Within r2SCAN, ordered Ta0.5Nb0.5C [P63/mmc, hexagonal] is found to have a density of 11.09 g/cm³, an energy above competing phases of -12 meV/atom, a cohesive energy of 8.09 eV/atom and a states at Fermi level of 0.17 per eV per atom. FeOs4AlB2 [P-6m2, hexagonal] was studied in r2SCAN, where its density equals 14.92 g/cm³, its energy above competing phases equals 165 meV/atom, its cohesive energy equals 6.74 eV/atom and its states at Fermi level equals 0.51 per eV per atom. Within r2SCAN, MnCoGe2 [Cmcm, orthorhombic] is found to have a density of 7.51 g/cm³, an energy above competing phases of 166 meV/atom, a cohesive energy of 3.94 eV/atom and a states at Fermi level of 0.33 per eV per atom. Within r²SCAN+U, SrZnNiO3 [C2/m, monoclinic] is found to have a density of 6.08 g/cm³ and an energy above competing phases of 113 meV/atom. ordered In0.375Ga0.125Al0.5As [P-42m, tetragonal] was studied in r2SCAN, where its density equals 4.69 g/cm³, its energy above competing phases equals 14 meV/atom and its cohesive energy equals 3.46 eV/atom. Cu3VO5 [P2/c, monoclinic] was studied in r²SCAN+U, where its density equals 4.83 g/cm³ and its energy above competing phases equals 47 meV/atom. CrWF7 [P-1, triclinic] was studied in r²SCAN+U+rVV10, where its density equals 5.13 g/cm³ and its energy above competing phases equals 15 meV/atom. Experimentally, NaNiO2 (C2/m) has a density of 4.72 g/cm³ (monoclinic low-temperature form). Within r2SCAN, monoclinic NaNiO2 is found to have a density of 4.83 g/cm³, an energy above competing phases of -24 meV/atom and a cohesive energy of 4.26 eV/atom.